Simulation summary

compound	case	theory	remark	binding energy of both co-adsorbed molecules before reaction, negative if bound [eV]	reaction energy ΔE, separated reactants → separated products [eV]	E(adsorbed products) − E(separated reactants), before desorption [eV]	desorption energy of the gas-phase product [eV]
silanol-terminated SiO2(101) in the α-cristobalite structure, αOH = 4.9 OH/nm² (single silanols only)	reaction O-H* + SiMe3Cl + MeNH2 → O-SiMe3* + MeNH2·HCl (first ligand exchange), 1.63 nm² cell	ωB97M-V//r²SCAN+rVV10 with a CCSD(T) cluster correction	not checked against measurements	-1.35	-0.72	-2.15	1.44